According to rev-vdW-DF2, GeSb₂Se₄ in R3m, no. 160 has a lattice constant a of 4.023 Å, a lattice constant c of 39.02 Å, a density of 5.756 g/cm³, a mean distance to the nearest neighbour of 2.792 Å and a mean spacing of the layers of 13.01 Å.